First-principles data

| crystal | case | method | remark | total cross section for ionization by electron impact at 70 eV [Å²] | total cross section for ionization by electron impact at 100 eV [Å²] | total cross section for ionization by electron impact at 200 eV [Å²] | total cross section for ionization by electron impact at 500 eV [Å²] | total cross section for ionization by electron impact at 1000 eV [Å²] |
|---|---|---|---|---|---|---|---|---|
| gaseous IrOBr | name: bromooxoiridium | binary-encounter-Bethe (BEB) theory on Hartree-Fock orbitals with an ωB97M-V threshold | not checked against measurements; Hartree-Fock's electronic state may differ from DFT's | 9.74 | 9.60 | 7.81 | 4.70 | 2.87 |